Σ = 5 (310) cobalt grain boundary with boron segregated to both interstitial void 1 and the spacious substitutional site; PET-OMATPES (a learned potential); energy of segregation per defect -1.26 eV; grain-boundary energy γGB -0.616 J/m^2; GB expansion eGB 0.964 Å
(11-22) ruthenium grain boundary with carbon atoms occupying interstices 2 and 3; LDA (Quantum ESPRESSO, on a learned potential's structure); energy of segregation per defect -1.01 eV; grain-boundary energy γGB -0.502 J/m^2
Ru (10-12) grain boundary with substitutional S at both the loose and tight sites in a 2-fold supercell; PET-MAD (a learned potential); energy of segregation per defect -0.414 eV; grain-boundary energy γGB 0.352 J/m^2; GB expansion eGB 0.905 Å
Mo Σ9(114) GB with interstitial C (site 1) and substitutional O (large-volume site); r²SCAN; energy of segregation per defect -1.06 eV; grain-boundary energy γGB 0.506 J/m^2; GB expansion eGB 1.29 Å; specific resistance γR 1.356 fΩ m²
Σ13(510) Mo grain boundary with O at interstitial site 1 and O substituted at the loose site; r²SCAN; energy of segregation per defect -2.09 eV; grain-boundary energy γGB -0.687 J/m^2; GB expansion eGB 1.34 Å
Σ17(530) grain boundary in Cu with C in hole 1 and C in hole 3, in a 2-fold cell; PET-MAD (a learned potential); energy of segregation per defect -0.631 eV; grain-boundary energy γGB 0.635 J/m^2; GB expansion eGB 0.363 Å
a Σ5(210) grain boundary in Ir with P for its tight atom; PET-MAD (a learned potential, grain ang: 16, relaxed ang: 12); energy of segregation per defect -0.916 eV; grain-boundary energy γGB 0.541 J/m^2; GB expansion eGB 1.07 Å
Σ3(112) grain boundary in W with N at interstitial site 1 and substitutional S at the loose site, in a 2-fold supercell; PET-MAD (a learned potential); energy of segregation per defect -1.67 eV; GB expansion eGB 0.925 Å
Co Σ11(113) GB + N_i (site 1) + Si_Co (tight site) in a ×2 cell; r²SCAN; energy of segregation per defect -0.251 eV; grain-boundary energy γGB 0.162 J/m^2; GB expansion eGB 0.807 Å
Σ = 11 (113) CSL boundary in iridium with one H atom in each of voids 1 and 2; r²SCAN; energy of segregation per defect -0.403 eV; grain-boundary energy γGB -0.454 J/m^2; GB expansion eGB 0.532 Å
Σ11(113) grain boundary in Cu with C in hole 1 and O in hole 3, in a 4-fold cell; PET-MAD (a learned potential); energy of segregation per defect -0.219 eV; grain-boundary energy γGB 0.178 J/m^2; GB expansion eGB 0.450 Å
Σ5(310) grain boundary in Cu with vacancies at both the loose and tight sites; PET-MAD (a learned potential); energy of segregation per defect -0.97 eV; GB expansion eGB 0.264 Å
a Σ11(332) grain boundary in Cu with O in hole 1; PET-MAD (a learned potential); energy of segregation per defect -0.925 eV; grain-boundary energy γGB 0.274 J/m^2; GB expansion eGB 0.321 Å
Σ13(320) Cu grain boundary with S at interstitial site 1 and S substituted at the loose site; r²SCAN; energy of segregation per defect -1.10 eV; GB expansion eGB 1.84 Å
Σ7 twist (111) grain boundary in Rh with H in hole 1 and S in hole 3 and H for its roomy atom and P for its tight atom; r²SCAN; energy of segregation per defect -0.821 eV; GB expansion eGB 0.781 Å; specific resistance γR 0.4082 fΩ m²
Σ19(116) grain boundary in Ir (second configuration) with a vacancy at the tight site; PET-MAD (a learned potential); energy of segregation per defect -1.32 eV; grain-boundary energy γGB 1.73 J/m^2; GB expansion eGB 0.279 Å